Within r²SCAN ΔSCF, the nearest metal to an H on metal at an O vacancy holding one H (charge -1; with two electrons trapped on metals) in a-InGaZnO4 obtained at a quenching rate of 3 K ps⁻¹ (remark: not checked against measurements; a learned potential made the glass; without the cell's charged background, about 0.2 eV higher per unit of positive charge; some sites may ionize in a larger cell; most sites are probably less stable than at charge +1) is found to have a core-level Zn 2p binding-energy shift (relative to its element's mean in the defect-free film, mean over 7 sites where that is Zn) of 0.09 eV, a core-level Zn 2p binding-energy shift (relative to its element's mean in the defect-free film, lowest of 7 sites where that is Zn) of -0.43 eV and a core-level Zn 2p binding-energy shift (relative to its element's mean in the defect-free film, highest of 7 sites where that is Zn) of 0.27 eV.